monoclinic HfO2 in P21/c, Si on Hf's site next to a vacancy of O, charge +2, on the O site with 3 Hf at 2.04 to 2.14 Å and the O site with 4 Hf at 2.14 to 2.25 Å, atom: Hf with 6 O at 2.02 to 2.21 Å, 2.2 Å from the defect
functional: r2SCAN ΔSCF
remark: such values missed their lab check, which had only other elements; the frozen core may make Hf's shifts 10 to 20% too large
Hf 4f XPS chemical shift relative to the defect-free host: 0.73 eV
initial-state contribution to the Hf 4f core-level shift relative to the perfect crystal: 0.71 eV
ΔEB(Hf 4f) due to final-state effects (vs. the pristine host): 0.02 eV